Computed values

ScCl (space group R-3m, No. 166), two-dimensional crystal, layer count 1 by rev-vdW-DF2 -> theoretical energy gap 0.00 eV
Y2Pd2Au (space group P4/mbm), (100) surface, 7.4 Å film by r2SCAN meta-GGA (remark: doubtful) -> electronic DOS in a window of about ±0.2 eV centered on the Fermi energy 0.486 states/eV per atom
LaPtAuGa2 (space group P4/nmm) by HSE06 hybrid DFT -> theoretical energy gap 0.00 eV
ScHfP2 (space group R-3m), (10-10) surface, 10.6 Å film by HSE06 hybrid DFT -> E_vac − EF 4.15 eV
ScAl3As4S16 (space group I-4) by r2SCAN meta-GGA -> hole effective mass mh* harmonically averaged over directions 1.695 m_0
Nb₃S₄ (space group P-3m1, No. 164), two-dimensional crystal, layer count 1 by vdW-DF -> E_vac − EF 5.83 eV
BiSBr (space group P2₁/m, No. 11), neutral interstitial Li atom, 24 atoms per supercell by HSE06+D3(BJ) -> theoretical maximum bandgap in the neighbourhood of the Fermi energy 1.957 eV, theoretical electronic gap between occupied and empty levels 0.000 eV [measured: undoped BiSBr (SbSI type, Pnma): band gap 1.88 eV]
Zn₃SSeTe (space group Imm2, No. 44) by r2SCAN meta-GGA -> theoretical maximum bandgap in the neighbourhood of the Fermi energy 1.609 eV, theoretical electronic gap between occupied and empty levels 1.609 eV